{"compound": "Zn2HgMgSeS3", "space_group": "Cm", "method": "OFR2", "formation energy referenced to the Cm phases of MgHgZn2Se4 and MgHgZn2S4 [meV atom⁻¹]": -7.022}